Simulation summary

According to HSE06 on r²SCAN+rVV10 geometries, a (111) superlattice of rock-salt MgO and BeO (2 and 1 cation planes in turn, stress-free) (remark: not checked against measurements; the rock-salt cell is probably only metastable; the rock-salt cell is far from its ideal form) has a ΔE vs. 0.667 rocksalt MgO + 0.333 wurtzite BeO of 339.1 meV per formula unit.